Computed values

At the r2SCAN+rVV10 on rev-vdW-DF2 geometries level, an ordered monolayer of the thiol C11H25NS (R-SH → RS* + ½ H2, R = 11-aminoundecyl) on clean Cu(111) single-crystal surface (molecules packed at 3.64 per nm², 1 to a cell) (remark: this kind of calculation missed its lab check; without the metal adatoms that real thiolates bind; such changes were mostly too negative) shows a work function change upon coating of -0.39 eV.